Computed values

* bare TiN(100), reaction C5H9O2* + H2 → tBuCOOH + H* at a full inhibitor layer of pivalic acid (bound by tBuCOOH → C5H9O2* + ½ H2; 3.9 per nm²), 1.78 nm² cell, gas at 10 Pa: transition-state theory on rev-vdW-DF2//r2SCAN+rVV10 (remark: r2SCAN+rVV10 missed its lab check on layers' densities and losses; a higher saddle may lie on the way; the reference surface relaxed to a lower form) Arrhenius activation energy for reaction from the adsorbed state (250 °C) 1.90 eV, log10 of the rate constant from the adsorbed state in s⁻¹ at 250 °C -6.4, log10 of the backward rate constant (s⁻¹) at 250 °C 12.8, base-10 logarithm of the reactive sticking coefficient, 250 °C -20.0
* bare copper(111), HfCl4 adsorbed on a full inhibitor layer of 1-hexene (bound by BuCHCH2 → C6H11* + ½ H2; 2.7 per nm²), 1.48 nm² cell, gas at 10 Pa: transition-state theory on optB88-vdW//r2SCAN+rVV10 (remark: not checked against measurements; with estimated vibrations) log10 of the fractional coverage of physisorbed or chemisorbed intact molecules in equilibrium with the gas at 250 °C, not counting reactions -6.3
* bare ruthenium(101̄0), reaction Hf(NMe2)4 → C8H23HfN4* + H* (by C-H scission; Hf(NMe2)4 = tetrakis(dimethylamido)hafnium) at a full inhibitor layer of (dimethylamino)trimethylsilane (bound by SiMe3(NMe2) → SiC5H14N* + ½ H2; 2.2 per nm²), 0.92 nm² cell: rev-vdW-DF2//r2SCAN+rVV10 (remark: not checked against measurements; crowded by its periodic images; its electronic state is in doubt; r2SCAN+rVV10's magnetism here may be an artefact) energy barrier with respect to the adsorbed state 0.86 eV
* bare tungsten(110), reaction Hf(MeCp)2Me2 → C14H19Hf* + H* (by C-H scission; Hf(MeCp)2Me2 = dimethylbis(methylcyclopentadienyl)hafnium) at a full inhibitor layer of acetylacetone (enol) (bound by Hacac → C5H7O2* + ½ H2; 2.7 per nm²), less one molecule per cell,, 1.48 nm² cell: rev-vdW-DF2//r2SCAN+rVV10 (remark: not checked against measurements) transition-state energy referenced to the reactants at infinite separation -0.37 eV, energy barrier with respect to the adsorbed state 0.86 eV, TS energy on the inhibited surface relative to that on the uninhibited surface, each at its best site 1.70 eV, reaction energy before product desorption, relative to the separated reactants -1.43 eV
* clean c-TaN(100), distorted, reaction HfCp(OMe)3 → Hf(C5H5)(OMe)2* + OMe* (HfCp(OMe)3 = (cyclopentadienyl)trimethoxohafnium), 1.54 nm² cell: r2SCAN+rVV10 (remark: this method missed its lab check on barriers; a structure isn't fully relaxed; the ideal slab's distortion is peculiar to this cell) energy barrier with respect to the adsorbed state 1.93 eV, transition-state energy referenced to the reactants at infinite separation -2.65 eV
* OH-terminated amorphous HfO₂ (6.7 OH nm⁻²), reaction [C4H9S]* + Y(MeCp)3 → MeCp* + [C4H9S]Y(MeCp)2 (Y(MeCp)3 = tris(methylcyclopentadienyl)yttrium) at a full inhibitor layer of butanethiol (bound by BuSH + OH* → C4H9S* + H2O; 3.3 per nm²), less one molecule per cell,, 1.19 nm² cell: r2SCAN+rVV10 (remark: not checked against measurements; from a constrained structure, not a true saddle; one patch of a glass that a learned potential made; the constraint may raise the top; the products lie above the transition state) transition-state energy referenced to the reactants at infinite separation 0.96 eV
* OH-terminated amorphous Ta₂O₅ (4.7 OH nm⁻²), reaction MoCp2H2 → MoH(C5H5)2* + H* (MoCp2H2 = bis(cyclopentadienyl)dihydridomolybdenum), 1.27 nm² cell: HSE06-D3(BJ)//r2SCAN+rVV10 (remark: not checked against measurements; one patch of a glass that a learned potential made; the slab has a lower form) reaction energy before product desorption, relative to the separated reactants -0.41 eV
* hydroxylated wurtzite ZnO(0001), with 5.6 bridging OH per nm², reaction O-H* + Ru(EtCp)2 → O-Ru(EtCp)* + EtCpH (Ru(EtCp)2 = bis(ethylcyclopentadienyl)ruthenium) at a full inhibitor layer of butanethiol (bound by BuSH + OH* → C4H9S* + H2O; 5.5 per nm²), less one molecule per cell,, 1.44 nm² cell, gas at 10 Pa: transition-state theory on rev-vdW-DF2//r2SCAN+rVV10 (remark: not checked against measurements; from a constrained structure, not a true saddle; the final products' energy is unknown; the polar slab has an unscreened field; with estimated vibrations) base-10 logarithm of the per-site net rate in s⁻¹ at 150 °C, assuming no competing reactions -52.6, base-10 logarithm of the per-site net rate in s⁻¹ at 250 °C, assuming no competing reactions -42.8, base-10 logarithm of the per-site net rate in s⁻¹ at 350 °C, assuming no competing reactions -36.2
* OH-terminated amorphous SiO₂ (4.1 OH nm⁻²), SiH2I2 adsorbed on a full inhibitor layer of (dimethylamino)trimethylsilane (bound by SiMe3(NMe2) + H* → SiC3H9* + C2H7N; 2.8 per nm²), less one molecule per cell,, 1.45 nm² cell: transition-state theory on ωB97M-V//r2SCAN+rVV10 (remark: not checked against measurements; one patch of a glass that a learned potential made; the slab has a lower form; with estimated vibrations) log10 of the rate coefficient for molecular desorption in s⁻¹ at 250 °C 12.5
* a-MoO₃ surface (4.1 OH nm⁻²) representing the native oxide of molybdenum, reaction Ru(EtCp)2 → C14H17Ru* + H* (by C-H scission; Ru(EtCp)2 = bis(ethylcyclopentadienyl)ruthenium) at a full inhibitor layer of acetic acid (bound by AcOH + OH* → C2H3O2* + H2O; 4.1 per nm²), 1.46 nm² cell: rev-vdW-DF2//r2SCAN+rVV10 (remark: not checked against measurements; a structure isn't fully relaxed; its electronic state is in doubt; one patch of a glass that a learned potential made; other bonds change too; the reference layer relaxed to a lower form) energy barrier with respect to the adsorbed state 0.88 eV
* bare Mo(110), MoO2Cl2 adsorbed on a full inhibitor layer of 1-octanethiol (bound by OctSH → C8H17S* + ½ H2; 5.9 per nm²), less one molecule per cell,, 1.54 nm² cell: transition-state theory on rev-vdW-DF2//r2SCAN+rVV10 (remark: not checked against measurements; it binds more strongly between the inhibitors; the adsorbed precursor has a lower state, perhaps behind a barrier; the reference layer relaxed to a lower form; with estimated vibrations) Arrhenius E_des for intact molecular desorption at 400 °C 0.46 eV, log10 of the rate coefficient for molecular desorption in s⁻¹ at 250 °C 11.9, log10 of the rate coefficient for molecular desorption in s⁻¹ at 400 °C 13.0
* β-Si₃N₄(0001) surface with 6.0 Cl atoms and 6.0 NH groups per nm², tricarbonyl(trimethylenemethane)ruthenium adsorbed, 1.50 nm² cell: r2SCAN+rVV10 (remark: not checked against measurements) adsorption energy of the intact molecule, negative when bound -0.37 eV
* Cl-capped silicon (100)-(2×1) surface, one Cl on each atom of the dimers, reaction Hf(NEtMe)4 → Hf(NEtMe)3* + NEtMe* (opening one of the surface's Si-Si bonds; Hf(NEtMe)4 = tetrakis(ethylmethylamido)hafnium), 1.18 nm² cell: r2SCAN+rVV10 (remark: this method missed its lab check on barriers; a higher saddle may lie on the way; a lower path may exist; crowded by its periodic images) transition-state energy referenced to the reactants at infinite separation 2.45 eV
* bare platinum(111), H2O adsorbed on a full inhibitor layer of butanethiol (bound by BuSH → C4H9S* + ½ H2; 5.4 per nm²), 1.67 nm² cell: optB88-vdW//r2SCAN+rVV10 (remark: r2SCAN+rVV10 missed its lab check on layers' densities and losses; the reference surface relaxed to a lower form) adsorption energy of the intact molecule, negative when bound -0.22 eV
* disordered RuO₂/Ru(0001) with 3.8 OH nm⁻², a stand-in for ruthenium's native oxide, reaction [C2H3O2]* + Ru(EtCp)2 → EtCp* + [C2H3O2]Ru(EtCp) (Ru(EtCp)2 = bis(ethylcyclopentadienyl)ruthenium) at a full inhibitor layer of acetic acid (bound by AcOH + OH* → C2H3O2* + H2O; 3.8 per nm²), 1.57 nm² cell: optB88-vdW//r2SCAN+rVV10 (remark: not checked against measurements; its electronic state is in doubt; one patch of a glass that a learned potential made) E(separated products) − E(separated reactants) 2.46 eV
* hexagonal-phase La₂O₃(0001) hydroxylated to 10.0 OH groups/nm², tricarbonyl(trimethylenemethane)ruthenium adsorbed on a full inhibitor layer of butanethiol (bound by BuSH + OH* → C4H9S* + H2O; 5.8 per nm²), less one molecule per cell,, 1.20 nm² cell: transition-state theory on r2SCAN+rVV10 (remark: not checked against measurements; the slab has a lower form; the surface has many forms, and lower ones may exist; with estimated vibrations) Arrhenius E_des for intact molecular desorption at 250 °C 0.52 eV, log₁₀ of the Arrhenius prefactor for desorption of the intact molecule, in s⁻¹, at 250 °C 17.6, log10 of the rate coefficient for molecular desorption in s⁻¹ at 150 °C 11.4, log10 of the rate coefficient for molecular desorption in s⁻¹ at 250 °C 12.6
* bare cobalt(0001), reaction Ru(EtCp)2 → Ru(EtCp)* + EtCp* (Ru(EtCp)2 = bis(ethylcyclopentadienyl)ruthenium) at a full inhibitor layer of trimethoxy(propyl)silane (bound by Si(nPr)(OMe)3 → SiC6H15O3* + ½ H2; 1.4 per nm²), 1.47 nm² cell: optB88-vdW//r2SCAN+rVV10 (remark: not checked against measurements; from a constrained structure, not a true saddle) transition-state energy referenced to the reactants at infinite separation 0.10 eV, energy barrier with respect to the adsorbed state 1.26 eV, TS energy on the inhibited surface relative to that on the uninhibited surface, each at its best site 0.55 eV
* amorphous Si2N2O with 1.7 NH2, 3.4 OH and 3.4 NH per nm², reaction N-H* + RuCp2 → N-Ru(C5H5)* + CpH (RuCp2 = bis(cyclopentadienyl)ruthenium), 1.18 nm² cell, gas at 10 Pa: transition-state theory on r2SCAN+rVV10 (remark: this method missed its lab check on sticking probabilities; its edge-sharing tetrahedra may be unusually reactive; one patch of a glass that a learned potential made; the product can fall back, so it assumes a further step that takes 1 s; the slab has a lower form; with estimated vibrations) base-10 logarithm of the per-site net rate in s⁻¹ at 150 °C, assuming no competing reactions -25.4, base-10 logarithm of the per-site net rate in s⁻¹ at 250 °C, assuming no competing reactions -20.3, base-10 logarithm of the per-site net rate in s⁻¹ at 350 °C, assuming no competing reactions -16.2, base-10 logarithm of the per-site net rate in s⁻¹ at 450 °C, assuming no competing reactions -13.3
* OH-terminated amorphous Al₂O₃ (7.2 OH nm⁻²), reaction WOCl4 → WOCl3* + Cl* at a full inhibitor layer of aniline (bound by aniline + OH* → C6H6N* + H2O; 4.5 per nm²), 1.11 nm² cell, gas at 10 Pa: transition-state theory on rev-vdW-DF2//r2SCAN+rVV10 (remark: not checked against measurements; from a constrained structure, not a true saddle; one patch of a glass that a learned potential made; the final products' energy is unknown; the slab has a lower form; with estimated vibrations) base-10 logarithm of the per-site net rate in s⁻¹ at 250 °C, assuming no competing reactions -41.3, base-10 logarithm of the per-site net rate in s⁻¹ at 400 °C, assuming no competing reactions -32.5, base-10 logarithm of the per-site net rate in s⁻¹ at 550 °C, assuming no competing reactions -26.9
* bare Pnma-NiSi(010) (b < a, c), reaction [C6H5N]H* + Hf(NMe2)4 → [C6H5N]Hf(NMe2)3* + HNMe2 (Hf(NMe2)4 = tetrakis(dimethylamido)hafnium) at a full inhibitor layer of aniline (bound by aniline → C6H6N* + H*; 2.7 per nm²), 1.13 nm² cell, gas at 10 Pa: transition-state theory on rev-vdW-DF2//r2SCAN+rVV10 (remark: not checked against measurements; an unconfirmed saddle; other bonds change too; the slab has a lower form; with estimated vibrations) Arrhenius activation energy for reaction from the adsorbed state (250 °C) 1.35 eV, log10 of the rate constant from the adsorbed state in s⁻¹ at 250 °C -4.8, log10 of the backward rate constant (s⁻¹) at 250 °C 4.6, base-10 logarithm of the reactive sticking coefficient, 250 °C -16.0
* bare rhodium(111), MoCl5 adsorbed on a full inhibitor layer of (dimethylamino)trimethylsilane (bound by SiMe3(NMe2) → SiC5H14N* + ½ H2; 2.0 per nm²), less one molecule per cell,, 0.99 nm² cell, gas at 10 Pa: transition-state theory on optB88-vdW//r2SCAN+rVV10 (remark: not checked against measurements; its electronic state is in doubt; r2SCAN+rVV10's magnetism here may be an artefact; with estimated vibrations) log10 of the fractional coverage of physisorbed or chemisorbed intact molecules in equilibrium with the gas at 400 °C, not counting reactions 0.0
* CoSi₂(111) terminating in a Si-Co-Si sandwich layer, without adsorbates, reaction HfCl4 → HfCl3* + Cl* at a full inhibitor layer of aniline (bound by aniline → C6H6N* + H*; 3.6 per nm²), 1.10 nm² cell, gas at 10 Pa: transition-state theory on r2SCAN+rVV10 (remark: not checked against measurements; from a constrained structure, not a true saddle; the product can fall back, so it assumes a further step that takes 1 s; the top may be a constrained point on the way into the layer; with estimated vibrations) base-10 logarithm of the per-site net rate in s⁻¹ at 150 °C, assuming no competing reactions -11.8, base-10 logarithm of the per-site net rate in s⁻¹ at 250 °C, assuming no competing reactions -12.1, base-10 logarithm of the per-site net rate in s⁻¹ at 350 °C, assuming no competing reactions -12.2